Hf4PdPtNi2Si4 [Pm] | LDA | theoretical bandgap energy: 0.62 eV
cubic trivanadium silicide, Si-site Be (Be_Si), 1 out of 8 | rMS-RPBEl | near-Fermi-level density of states (DOS, window half-width ≈ 0.4 eV): 1.249 states/eV per atom
NaAg2Cl3 [I4/mmm], Se substituting for Cl (next to 5 Ag and 1 Na), 1 in 15 | GGA-PBEsol | substitution energy E_sub: 1.38 eV
AcCd2BiO6 [R3], N substituting for O (site 1 of 2), 1 in 18 | r2SCAN+D3(BJ) | total spin magnetic moment of the cell: 1 μ_B | maximum atom-resolved spin moment: 0.761 μ_B
triclinic Ga4Li4S4TeSe3 [P1] | r²SCAN | direction-averaged hole mass mh (harmonic mean): 0.634 m₀ | ΔE_mix vs. Cc LiGaSTe and Cc LiGaSSe: 5.149 meV per atom
tetragonal Al2Ti [I4_1/amd], (001) facet, 6.0 Å thin film | WC | near-Fermi-level density of states (DOS, window half-width ≈ 0.2 eV): 0.433 states/eV per atom
SnCdSb2, (110)-oriented slab, about 14 Å thick, with phosphorus in place of the outermost antimony | HSE06 | theoretical bandgap energy: 0.72 eV
KMnCl3 [P21/m], (010) surface, 7.8 Å film | HSE06 (remark: not the ground state) | mean nearest-neighbour (NN) spacing: 2.515 Å | extent of the slab's atomic coordinates along the surface normal: 6.124 Å | min. internuclear distance: 2.299 Å
YMn3Al4O12 [Im-3] | PBEsol+SOC (remark: not the ground state) | magnetization M: 0.60 Bohr magnetons per atom
rhombohedral Al3Ga4N7 [R3m], N-site C (CN) (site 7 of 7), doped with 4.76% carbon | vdW-DF-cx (remark: doubtful) | total spin magnetic moment of the cell: 0.057 μ_B | maximum atom-resolved spin moment: 0.022 μ_B
tetragonal iron trialuminide [P4_2/mnm], (001) facet, 15.7 Å thin film | HSEsol | electron affinity: 3.57 eV
Nb8As3P5 [Cmm2], neutral Nb vacancy (site 3 of 5), 32-atom cell, from the pure elements | vdW-DF3-opt1 (remark: doubtful: it includes the strain energy of another functional's geometry) | ΔEf: 4.67 eV
CdHgS2 [R3m], (11-20) surface, 8.3 Å film | r²SCAN | ionization energy: 6.03 eV
RbTlS [R3m], neutral H interstitial, 36-atom cell | GGA-PBEsol (remark: doubtful: the moment doesn't fit the electron count, so bands are partly filled on this k-mesh) | total spin magnetic moment of the cell: 0.750 μ_B | maximum atom-resolved spin moment: 0.086 μ_B
tetragonal HfMgSb [P4/nmm] | r2SCAN-L | heat of formation: -0.46 eV atom⁻¹
Bi2Sb4SeTe8, neutral Se-on-Sb antisite defect (SeSb) (site 3 of 4) in a sheet, 30-atom simulation cell, with respect to the elemental phases | HSE06 (remark: doubtful: it includes the strain energy of another functional's geometry) | ΔEf: 1.35 eV